crystal; symmetry; case; theory; ionization potential (IP) [eV]
Sc4YN5; Immm, No. 71; (010) surface plane, 4.6 Å film; PBE; 3.2